CaSbSe3 (space group R-3) by PBE+D3(BJ) => enthalpy of formation -0.76 eV/atom
ordered Sc0.5Al0.5N (space group P3m1) by optB86b-vdW (remark: doubtful: it includes the strain energy of another functional's geometry) => enthalpy of formation -1.63 eV/atom
PbCd2S3 (space group Cmmm) by DFT (PBE) (remark: doubtful: it includes the strain energy of another functional's geometry) => enthalpy of formation -0.27 eV/atom
ordered W0.5Mo0.5O3 (space group P4cc) by r2SCAN meta-GGA => enthalpy of formation -2.20 eV/atom
FeNiV2O8 (space group C2/m) by PBE+U => enthalpy of formation -1.86 eV/atom
Nb4Ni3P8 (space group P-4m2) by PET-OMat-S (machine-learned potential) => enthalpy of formation -0.63 eV/atom
InGa3PSb3 (space group R3m) by r2SCAN meta-GGA (remark: doubtful: it includes the strain energy of another functional's geometry) => enthalpy of formation -0.23 eV/atom
Pb5Zr3Ti2O15 (space group R3m) by DFT (PBE) => enthalpy of formation -2.42 eV/atom
In2Ni3Sn2 (space group C2/m) by AM05 => enthalpy of formation 0.08 eV/atom
HgSnAsBi (space group R3m) by DFT (PBE) => enthalpy of formation 0.14 eV/atom
Ni3Sn4 (space group C2/m) by DFT-LDA (remark: doubtful: it includes the strain energy of another functional's geometry) => enthalpy of formation -0.30 eV/atom [experiment: formation enthalpy -0.249 eV/atom (298 K)]
NbC (space group P63/mmc) by SCAN (remark: doubtful: it includes the strain energy of another functional's geometry) => enthalpy of formation -0.54 eV/atom [experiment: NbC (NaCl type, Fm-3m): formation enthalpy -138.2 kJ/mol, or -0.7162 eV/atom]
CuZn2AlS4 (space group I-42m) by PET-MAD-S 1.6 (machine-learned potential) => enthalpy of formation -1.01 eV/atom
Y2GeSiO7 (space group Cm) by r2SCAN meta-GGA => enthalpy of formation -3.17 eV/atom
Sn3STe2 (space group I4/mmm) by DFT (PBEsol) => enthalpy of formation -0.29 eV/atom
Zr3W3Sb2 (space group R32) by DFT-LDA (remark: doubtful: it includes the strain energy of another functional's geometry) => enthalpy of formation -0.07 eV/atom